Computed values

1. Mn replacing Ru at the coincidence heterointerface of RuAl(110) and the N-terminated (111) face of TiN, interfacial solute density of one atom per 1.64 nm², 13:21 surface cells in coincidence at 11.3°, TiN side strained by 1.7% and -1.2%: r²SCAN (remark: not checked against measurements; an idealized interface, with no sites tried inside the TiN; the host has moments that may be an artifact) free-surface segregation energy from a substitutional site in bulk RuAl (negative if bound) (solute on the RuAl fracture surface) -0.55 eV